Crystal; System; Theory; Local magnetic moment in the atomic spheres of the Cu at 13.95 fs [Bohr magnetons]; Local magnetic moment in the atomic spheres of the Cu at 24.95 fs [Bohr magnetons]; Local magnetic moment in the atomic spheres of the Cu at 40.35 fs [Bohr magnetons]; Local magnetic moment in the atomic spheres of the Cu at 55.75 fs [Bohr magnetons]; Local magnetic moment in the atomic spheres of the Cu at 73.35 fs [Bohr magnetons]; Local magnetic moment in the atomic spheres of the Cu at 97.55 fs [Bohr magnetons]
clean Cu(111) surface after addition of 13.7 H/nm²; recoil ejection of Cu from the surface, kick along the outward normal to the Cu atom, which has 9 Cu-Cu and 3 Cu-H bonds to the surface and lies 0.79 Å below the highest atom, 0.66 nm² cell at 0 K, one trajectory after a recoil of 5.653 eV; r2SCAN molecular dynamics; 0.00; 0.00; 0.00; 0.00; 0.00; 0.00